Simulation summary

Formula & Symmetry & System & Functional & Remark & Result \\
\hline
WN & Pm-3m & Br trapped at a vacancy of W, Br next to 3 W and 7 N, host N displaced off the lattice sites, including the vacancy's formation, Br taken from Br2 gas, removed W referred to the pure element & r2SCAN meta-GGA & not checked against measurements & E$_{sol}$ (no ZPE) 4.72 eV; E$_{sol}$ (with ZPE) 4.75 eV \\
bixbyite In$_2$O$_3$ & - & O-site N neighboring In-site Ge, energetically preferred configuration in each charge state & r2SCAN meta-GGA & not checked against measurements & minimum principal component of the elastic dipole tensor for q = 0 (positive = expansive) -10.5 eV; intermediate principal elastic dipole component, charge 0 (sign convention: positive = expansive) -10.0 eV; highest principal component of the elastic dipole tensor, P$_{max}$ (charge state 0, positive for expansion of the host) -7.3 eV \\